crystal	space group	system	functional	result
hexagonal vanadium diboride	-	Te-on-B substitution, 2.08% Te	r2SCAN meta-GGA	lattice parameter a 3.023 Å; c 3.056 Å; mean distance between the dopant and its 3 nearest neighbours 2.084 Å; change in average atomic volume 3.951 %
Al3P2Sb	P3m1, no. 156	Si-on-P substitution (site 1 of 2), 1 in 18	r2SCAN meta-GGA	lattice parameter a 4.020 Å; c 10.00 Å; mean distance between the dopant and its 4 nearest neighbours 2.412 Å; change in average atomic volume 0.206 %